Simulation summary

| compound | space group | system | functional | remark | result |
|---|---|---|---|---|---|
| Be1 Hg1 Mg1 S3(11-20) | P3m1, no. 156 | 3.9 Å film | r2SCAN+rVV10 | - | electron affinity 3.33 eV |
| Cu1 Ga1 Zr4 | I422, no. 97 | point defect Cu<sub>Zr</sub><sup>×</sup>, 24-atom cell, from the pure elements | r2SCAN | - | formation energy 1.42 eV |
| Cr5 Mg1 Se7 Te1 | R3m, no. 160 | - | PBEsol | doubtful: the average over energy may be far from the value at the Fermi level itself, and can even change the other way | density of states within about 0.4 eV of the Fermi level 0.305 states/eV per atom |
| Cl2 H1 Rb3 | - | slab cut parallel to the (11-20) plane, about 9 Å thick ({110} on the underlying cubic axes), with Cs for the outermost Rb | HSEsol | - | ionization potential 4.35 eV |
| Mn1 Ta3 | Pm-3n, no. 223 | point defect Ta<sub>Mn</sub><sup>×</sup>, 32-atom cell | HSE12s | doubtful: the cells may be in different spin or electronic states, so their differences needn't come from the stated change | density of states within about 0.4 eV of the Fermi level 0.703 states/eV per atom |
| Ga7N3SbAs3 | R3 | - | r2SCAN | - | mean electron effective mass 0.06 electron masses |
| Cs1 S2 Sc1 | R-3m, no. 166 | point defect V<sub>S</sub><sup>×</sup>, 28-atom cell, from the pure elements | r2SCAN+rVV10 | - | formation energy 4.84 eV |
| Al2 Ti3 Zn1(101) | P4/mmm, no. 123 | 10.8 Å film | vdW-DF2 | doubtful: it includes the strain energy of another functional's geometry | surface energy 1.60 J/m² |
| Lu2 O7 Si2 | C2/m, no. 12 | vanadium substituting for Si, 1 in 6 | PBEsol | - | net spin moment of the cell 1 μB; largest spin moment on one atom 0.743 μB |
| Lu1 N2 Y1 | P-3m1, no. 164 | - | PET-OMAD-S (machine-learned potential) | - | bulk modulus 184 GPa |
| In1 Mg2 O6 Sb1 | R3, no. 146 | - | HSE06 | - | formation energy -2.07 eV per atom |
| TaAsTe | Immm | (001) surface, 6.4 Å film | r2SCAN+SOC | - | work function 4.84 eV |
| ordered In<sub>0.5</sub>Al<sub>0.5</sub>P<sub>0.875</sub>As<sub>0.125</sub> | Pm, no. 6 | point defect Ge<sub>In</sub> (site 3 of 4), 1 in 8 | r2SCAN | - | substitution energy 1.44 eV |
| ordered In<sub>0.5</sub>Ga<sub>0.5</sub>N | Pm, no. 6 | point defect Pb<sub>In</sub> (site 2 of 3), 1 in 6 | r2SCAN+SOC | doubtful: it includes the strain energy of another functional's geometry | substitution energy 2.52 eV |
| GaAl3N3P | Cm | Mg substituting for Al (site 4 of 6), 1 in 18 | HSE06 | - | density of states within about 0.4 eV of the Fermi level 0.034 states/eV per atom |
| C1 Ga1 Hf1 Ta1 | P-3m1, no. 164 | - | HSE12s | - | density of states within about 0.2 eV of the Fermi level 0.244 states/eV per atom |
| La2NiCuSi4 | Amm2 | - | HSE06 | - | density of states within about 0.4 eV of the Fermi level 0.237 states/eV per atom |
| CaMnCl6 | C2 | sheet, 2 layers | rVV10 | doubtful | hole mass (harmonic mean over directions) 7.059 m_e |
| Cr4 K1 O8 | I4/m, no. 87 | point defect Fe<sub>Cr</sub>, 25% Fe | r2SCAN | - | lattice constant a 9.681 Å; lattice constant c 2.932 Å |
| Mg2NiO3 | P-3m1 | neutral Mg vacancy, 54-atom cell | M05-2X | - | computed widest gap near the Fermi level 5.475 eV; computed gap between filled and empty levels 2.111 eV; net spin moment of the cell 16 μB; largest spin moment on one atom 1.769 μB |
| Sb5 Sr8 Te1 | I-4, no. 82 | - | LDA | - | density of states within about 0.4 eV of the Fermi level 0.576 states/eV per atom |
| Br2 I4 Nb1 Rb2 | C2/m, no. 12 | point defect Se<sub>I</sub> (3-fold site), 1 in 16 | r2SCAN | - | density of states within about 0.4 eV of the Fermi level 0.635 states/eV per atom |
| Fe7 Ga1 N2 | Fm-3m, no. 225 | point defect V<sub>N</sub><sup>×</sup>, 40-atom cell | HSE06 | - | largest spin moment on one atom 3.131 μB |
| C1 Ge1 Si2(010) | Cm, no. 8 | 10.0 Å film | r2SCAN | - | surface energy 1.13 J/m² |